First-principles data

CsPrS2 in R-3m, #166 by PBEsol, with HSE06's band energies → hole mobility in the basal plane, where the crystal is tetragonal, trigonal or hexagonal 14 cm²/(V s), electron mobility along c, where the crystal is tetragonal, trigonal or hexagonal 34 cm²/(V s), ambipolar mobility 18 cm²/(V s)